Simulation summary

| formula | case | functional | result |
|---|---|---|---|
| In_2 cluster on the clean TaC(100) surface | lowest flat-lying form | r2SCAN+rVV10 | smallest In-In separation within the cluster 3.12 angstrom; d_min to surface C 2.36 angstrom; Q_Bader of the cluster 0.17 e; net Hirshfeld spin moment of the cluster 0.0 μ_B; cluster–substrate binding energy excluding the relaxation of the detached cluster (positive = bound) 4.07 eV |
| a 6-atom In cluster on monolayer 1T-HfS2 | lowest flat-lying form | r2SCAN+rVV10 | smallest In-In separation within the cluster 3.02 angstrom; d_min to surface S 2.70 angstrom; Q_Bader of the cluster 2.53 e; net Hirshfeld spin moment of the cluster 0.3 μ_B; cluster–substrate binding energy excluding the relaxation of the detached cluster (positive = bound) 5.38 eV |